SevenNet-0 (machine-learned potential) gives Hf3TiO8 in Pmmm an energy relative to the Immm order of 8.291 meV/atom.